V(Al)–C(N) in 2H-AlN was studied in DFT-HSE06 (remark: C_N–v_Al(+3) can rearrange into a lower defect; C_N–v_Al(+3) may not be converged; C_N–v_Al can rearrange into a lower defect; v_Al can rearrange into a lower defect), where its association energy (C(N)^+ + V(Al)^+ + h⁺ -> (C(N)-V(Al))^3+, positive means attraction) equals 6.66 eV.
The (0001) surface of SiAsSe3 in R-3 (ending in 3 Se over Si) was studied in r²SCAN+rVV10, where its outward displacement of the outermost Se atoms relative to the slab centre equals 0.12 Å.
The point defect V(Cu) in NaCuTiS3 in Pnma (at the allowed chemical potentials that minimize its formation energy) was studied in r²SCAN with HSE06 band edges (remark: further charges may be stable), where its defect formation enthalpy with the Fermi energy at midgap equals 0.07 eV.
Within DFT-r2SCAN, a (111) slab of Li2Ca in Fd-3m (a half-occupied layer of Ca termination above 3 Li) is found to have a workfunction of 2.76 eV.
Within DFT-HSE06, a (100) slab of NbO2 in I4_1/a (O termination above O and Nb, from the bulk band edges) is found to have an ionization energy of 5.63 eV.
V(Si)–Ti(Hf) in zircon-type HfSiO4 was studied in DFT-r2SCAN (remark: the host may rearrange around Ti_Hf–v_Si(+1); a lower state of Ti_Hf–v_Si(+1) may be missing; Ti_Hf–v_Si can rearrange into a lower defect), where its E(+/−) - E_VBM equals 1.42 eV.
Within r²SCAN+rVV10, a (101) slab of BeSnSb2 in I-42d (Sn termination above Sb) is found to have a workfunction of 4.66 eV.
A substitutionally disordered alloy of Zr0.875Ce0.125O2 in P2_1/c was studied in DFT-HSE06, where its bandgap calculated with spin–orbit coupling (SOC) equals 3.74 eV.